Simulation summary

crystal	system	functional	remark	ΔE$_{seg}$ of Y from the middle of the slab (favorable if < 0) [eV per Y]
freestanding HfO$_2$ membrane with ($\bar{1}$11) faces and 6 cation layers, derived from the monoclinic P21/c polymorph	Y-doped in the top cation layer, 2 Y on Hf sites and 1 oxygen vacancy per 44 Å², unpassivated	one-shot HSE06 on r²SCAN+rVV10 orbitals and geometries	the same calculation in r2SCAN+rVV10 missed its lab check	-1.155
substrate-free film of 6 cation layers cut parallel to (10$\bar{1}$0) from a wurtzite-type AlN crystal (P63mc)	p(3×2), clean surfaces, 1 Y on Al sites per 92 Å², dopants in the top cation layer	r²SCAN on r²SCAN+rVV10 geometries	the same calculation in r2SCAN+rVV10 missed its lab check	-2.362